Calculated properties

1. N replacing O, plus added H, near the interface of an amorphous SiO2 layer on amorphous InGaZnO4, distance from interface 2 into the amorphous InGaZnO4: 1.1 Å: DFT (r2SCAN) (remark: one site in one model; one charge is only metastable; the glass itself may hold the carrier; the passivant doesn't stay bonded at the defect; includes a wider rearrangement of the stack; an unsure charge correction; the same calculation in HSE06 missed its lab check) transition level above valence band of amorphous InGaZnO4 (+2/+1) -0.29 eV
2. W_Ga point defect close to the interface of amorphous Al2O3 on amorphous InGaZnO4, interface 2, depth 0.6 Å into a-InGaZnO4, 5 oxygen neighbors: hybrid DFT (HSE06) (remark: one site in one model; one charge is only metastable; the glass itself may hold the carrier; not converged with the cell's size) transition level above valence band of amorphous InGaZnO4 (+1/0) 3.29 eV, transition level below conduction band of amorphous InGaZnO4 (+1/0) -0.67 eV, transition level above valence band of amorphous Al2O3 (+1/0) 3.17 eV, transition level below conduction band of amorphous Al2O3 (+1/0) 2.27 eV
3. Zn_Hf point defect close to the interface of amorphous HfO2 on amorphous InGaZnO4, interface 2, depth 1.3 Å into a-HfO2, 6 oxygen neighbors: TASK (remark: one site in one model; a metastable level in HSE06; the glass itself may hold the carrier; includes a wider rearrangement of the stack; involves a charge at which the stack's own anions bond to each other; the same calculation in HSE06 missed its lab check) transition level above valence band of amorphous InGaZnO4 (+2/+1) 0.57 eV, transition level above valence band of amorphous InGaZnO4 (+1/0) 0.65 eV